Q: What does PBEsol give for ordered Hg0.25Zn0.75S0.75Se0.25 (space group #156) (+2% uniaxial strain along [1-100])?
A: The computed energy band gap is 0.8 eV.

Task: estimate the PBE+D4 result for LiGaSSe (space group #156).
Answer: computed energy band gap 0.0 eV

Task: estimate the GW (G0W0@PBE) result for ordered Ge0.5Si0.5O2 (space group #18).
Answer: computed energy band gap 5.7 eV

Q: What does HSE06 give for Sr4AlTaO8 (space group C2/m)?
A: The computed energy band gap is 4.4 eV.